| compound | symmetry | functional | calculated bandgap energy [eV] |
|---|---|---|---|
| Au4H4Se3S | Cm | GW (G0W0@PBEsol) | 2.33 |